First-principles data

Q: What does HSE06 give for H in an interstitial position in zircon-type HfSiO<sub>4</sub> (charge 0, spin 1/2, about C2 symmetry, nucleus: Hf with 8 O at 2.11 to 2.26 Å, 3.23 Å from the atom with the most spin, mean of 2 alike) (remark: this charge is never the stable one)?
A: The local spin population from Voronoi analysis is 0.002 electrons and the N<sub>d</sub>↑ − N<sub>d</sub>↓ in the atom's PAW sphere is 0.002 electrons.

Q: What does HSE06 give for an Os-for-Si substitution in quartz (SiO<sub>2</sub>) in P3<sub>2</sub>21 (total magnetic moment 0 μB for q = 0 and 1 μB for q = -1, metastable configuration at q = -1) (remark: the spin is unsure; a lower electronic state was found; the carrier changes its orbital on the way; from an extrapolated curve; such barriers missed their lab check, and real ones can be far lower)?
A: The classical barrier for electron capture at charge state 0 (configuration-coordinate diagram) is 0.06 eV.

Q: What does harmonic transition-state theory on rev-vdW-DF2 give for bond scission in adsorbed SiCl<sub>2</sub>I<sub>2</sub> yielding SiCl<sub>2</sub>I* + I* on the Si/Ti-terminated (131) plane of the C54 polymorph of TiSi<sub>2</sub> (Miller indices for a < b < c) (remark: this method missed its lab check on barriers; it probably has a faster way to split)?
A: The common logarithm of the rate constant of the back reaction in s⁻¹ per site, at 300 °C and unit coverages is 0.7 and the base-10 logarithm of the reactive sticking coefficient at 300 °C is 0.0.

Task: estimate the DD-RSH-CAM result for Ti on Al's site in InAl7N8 in Cm (an ordered alloy, on the 4b site with 4 N neighbours at a mean 1.90 Å) (remark: this method missed its lab check).
Answer: highest stable charge state 1 e

Q: What does TASK on r2SCAN geometries give for P63mc ZnO containing 1.2×10²¹ cm⁻³ of Mo_Zn substitutional defects (2.78% of Zn sites) (regular array of uncharged dopant atoms, r2SCAN-optimized cell of the undoped host, site point group 3m, spin-orbit effects omitted) (remark: not checked against measurements; dopant states pin the Fermi level, so the carrier count is an estimate)?
A: The mean energy of the second-lowest minority-spin Mo d level in the conduction band (above the valence band edge) is 5.08 eV, the bottom of the second-lowest minority-spin Mo d level in the conduction band (above the valence band edge) is 4.69 eV, the top of the second-lowest minority-spin Mo d level in the conduction band (above the valence band edge) is 5.25 eV, the filling of the second-lowest minority-spin Mo d level in the conduction band is 0.0 % and the share on Mo of the second-lowest minority-spin Mo d level in the conduction band is 57 %.

Q: What does ωB97M-V without VV10//ωB97X-D3(BJ) give for gaseous MnH(CO)5 (name: pentacarbonylhydridomanganese) (remark: not checked against measurements)?
A: The isotropic static electronic polarizability is 15.2 Å3.

Q: What does a collision-limit estimate on r2SCAN-D4//PBE0-D3(BJ) give for the gas-phase reaction Co(thd)3 → Co(thd)2 + thd (thd: 2,2,6,6-tetramethyl-3,5-heptanedionato) (remark: not checked against measurements; the functionals disagree widely)?
A: The log10 of an upper bound on the high-pressure rate constant in s⁻¹ at 200 °C is -7.4, the log10 of an upper bound on the high-pressure rate constant in s⁻¹ at 300 °C is -2.0 and the log10 of an upper bound on the high-pressure rate constant in s⁻¹ at 400 °C is 1.8.

Q: What does r2SCAN give for Au in Fm-3m (in tension along [100], other stresses relaxed) (remark: past the first instability in r2SCAN)?
A: The lateral strain ε<sub>lat</sub> parallel to [010] at 10% axial extension is -3.8 %, the lateral strain ε<sub>lat</sub> parallel to [010] at 12.5% axial extension is -4.4 %, the lateral strain ε<sub>lat</sub> parallel to [010] at 15% axial extension is -5.0 %, the lateral strain ε<sub>lat</sub> parallel to [010] at 17.5% axial extension is -5.5 %, the lateral strain ε<sub>lat</sub> parallel to [010] at 20% axial extension is -5.9 % and the lateral strain ε<sub>lat</sub> parallel to [010] at 22.5% axial extension is -6.3 %.

Task: estimate the RPBE result for a Si dangling bond (backed by three Si, a model of the Pb1 centre) near the interface of Si4O5N2 on Si(001) (1.0 Å into the Si from interface 2, total charge 0, reaction: Si• + H2O → Si-OH + H) (remark: one path at one site in one model; the bonds that change differ from those named; the released atom ends up bonded, not free; not checked against measurements).
Answer: E<sub>a</sub>,rev 0.39 eV

Q: What does r2SCAN with semicore states give for a Ga atom (bonded to 4 O at 1.82 to 1.91 Å) in amorphous InGaZnO_x (In/Ga/Zn molar ratio 2/2/1) (quenched structure 8, no defects) (remark: such values missed their lab check; a learned potential made the glass)?
A: The C_Q(⁷¹Ga) is -20.4 MHz.

Task: estimate the HSE06 result for a C-site vacancy in β-SiC (ground-state structure at each charge state q) (remark: not checked against measurements).
Answer: CTL (+2/+1) referenced to the valence band edge, cell volume changed hydrostatically by -1.5% 1.713 eV, CTL (+2/+1) referenced to the valence band edge, cell volume changed hydrostatically by +1.5% 1.754 eV, ε(+2/+1) − E<sub>VBM</sub> at -2% (001) biaxial strain, lowest-energy orientation 1.343 eV, ε(+2/+1) − E<sub>VBM</sub> at +2% (001) biaxial strain, lowest-energy orientation 1.513 eV, ε(+2/+1) − E<sub>VBM</sub> for the lowest-energy orientation under [110] uniaxial stress at -1% strain 1.587 eV and ε(+2/+1) − E<sub>VBM</sub> for the lowest-energy orientation under [110] uniaxial stress at +1% strain 1.667 eV

Q: What does CCSD(T)//ωB97X-D3(BJ) give for the reaction Y(OH)<sub>3</sub>(g) + e⁻ → Y(OH)<sub>2</sub>⁺(g) + OH(g) + 2e⁻ (remark: not checked against measurements)?
A: The E<sub>th</sub> (thermochemical, 0 K) is 11.05 eV.

Q: What does HSE06-D3(BJ)//r2SCAN+rVV10 with a ωB97M-V cluster correction give for the etch step (*Ge)(*GeH)(*Si)Si(OH) + H2O(g) → (*Ge)(*GeH)Si(OH)2 + *SiH (H2O breaking the Si-Si back bond) on Si0.5Ge0.5(100), with OH on each dimer's Si and H on its Ge, on alternate sides of the row (at the Si that starts bonded to O at 1.66, Si at 2.36, Ge at 2.40 and Ge at 2.47 Å, whose 2.36 Å bond breaks, 1.22 nm² cell) (remark: not checked against measurements; one random arrangement of the alloy)?
A: The binding energy of the reactant to the surface (negative if bound) is -0.63 eV and the E(product) − E(separated reactants) is -0.66 eV.

Q: What does r2SCAN-D4//ωB97X-D3(BJ) give for the gas-phase reaction between VOCl<sub>3</sub> and CH<sub>3</sub>OH yielding the addition product V(CH<sub>3</sub>O)(OH)Cl<sub>3</sub> (remark: not checked against measurements)?
A: The enthalpy of activation at 298 K (singlet pathway, from separated reactants) is 84.8 kJ/mol.

Q: What does PBEsol give for polar orthorhombic (Pca21) ZrO2 with Mg on 3.12% of the cation sites and compensating vacancies on 1.56% of the O sites ((111) film at -2% biaxial strain, one quasi-random Zr31MgO63 cell, uniform polarization reversal with the polar and spacer layers swapping roles) (remark: the same calculation in r2SCAN+rVV10 missed its lab check; real films switch at far lower fields)?
A: The theoretical intrinsic coercivity from the steepest slope of the polarization-reversal path, forward is 7.2 MV/cm and the intrinsic coercive field from the maximum slope of the switching path, backward is 4.9 MV/cm.

Q: What does HISS + transition-state theory with a kT/h prefactor give for a Si dangling bond (backed by two N and one O) near the interface of Si2N2O on Si(001) (3.5 Å into the amorphous Si2N2O from interface 1, total charge 0, reaction: Si• + HF → Si-F + H) (remark: one path at one site in one model; the released atom ends up bonded, not free; an end point may not be fully relaxed; not checked against measurements)?
A: The log10 of the ZPE-corrected forward rate constant in s⁻¹ at 125 °C is 1.5, the log10 of the ZPE-corrected forward rate constant in s⁻¹ at 400 °C is 6.4, the decadic logarithm of the ZPVE-corrected rate constant of the reverse reaction in s⁻¹ at 125 °C is -6.7 and the decadic logarithm of the ZPVE-corrected rate constant of the reverse reaction in s⁻¹ at 400 °C is 1.5.